When Sc2Bi2Sb2Te9 in Cm (at 4 GPa) is calculated with rev-vdW-DF2 (remark: doubtful: the gap is so narrow that the bands may be inverted), the CBM effective mass is 0.75 mₑ.
When LaPd4Al3 in C2/m (+2% biaxial strain in the (0001) plane) is calculated with TM, the N(E) within ~0.2 eV of E<sub>F</sub> is 0.530 states/eV per atom.
When KBa2O6I in R-3 (+1.6% uniaxial strain along [11-20]) is calculated with r2SCAN (remark: doubtful: the cells may differ in a second way, such as a distortion that only some of them made, so their differences needn't come from the stated change), the calculated E<sub>g</sub> is 3.58 eV.
When Cs<sub>4</sub>CdAs<sub>2</sub> in R-3m is calculated with PBEsol, the K<sub>0</sub> is 13 GPa.
When RbAg3S2 in C2/m is calculated with AM05, the E<sub>form</sub> is -0.41 eV atom⁻¹.
When Co<sub>3</sub>CuNi<sub>4</sub> in Cm (+3% biaxial strain in the (001) plane) is calculated with EAM (force field), the volume per atom is 11.5 Å³ per atom.
We ran HSE06 on WTaMoNi<sub>5</sub> in Cm and found that its volume per atom is 12.6 Å³ per atom.
When Ag<sub>3</sub>AsSe<sub>3</sub> in R3c is calculated with PBEsol, the hole effective mass (harmonic mean over directions) is 0.345 mₑ.
When CdZn5S6 in R3 (+1.5% uniaxial strain along [11-20]) is calculated with r2SCAN, the hole effective mass (harmonic mean over directions) is 0.502 mₑ, the ΔE vs. the undeformed cell is 1.166 meV atom⁻¹ and the uniaxial stress (tension positive) is 1.297 GPa.
We ran PBEsol on Cs<sub>2</sub>NaCoC<sub>6</sub>N<sub>6</sub> in Fm-3m and found that its calculated E<sub>g</sub> is 4.51 eV.
When TiNi4In3 in I4/mmm is calculated with BEEF-vdW, the N(E) within ~0.2 eV of E<sub>F</sub> is 0.465 states/eV per atom.
We ran r2SCAN on ZrTi2W in P4/mmm and found that its 589 nm reflectivity is 54.77 %, its extinction coefficient k at 589 nm is 3.256, its 193 nm refractive index is 0.841 and its extinction coefficient k at 193 nm is 2.292.